DFT results

compound	space group	system	functional	remark	result
BeCd₃S₄	P4̄3m, cubic	antimony on the sulfur site, on 1 of 16 sublattice sites	HSE06	doubtful: it includes the strain energy of another functional's geometry	energy of substitution 3.15 eV
LiMgPdSn	F-43m	In substituting for Mg, 12.5% In	PBEsol	-	electronic density of states near the Fermi level (within about 0.4 eV) 0.251 states/eV per atom
Sc₂AuAl₃	P6₃/mmc, hexagonal	-	PBEsol	without LO-TO splitting	highest phonon wavenumber at q = 0 (without LO–TO splitting) 449 cm-1
Ni2Se3	R-3	-	MACE-MPA-0 (machine-learned potential)	-	E_form -0.28 eV/atom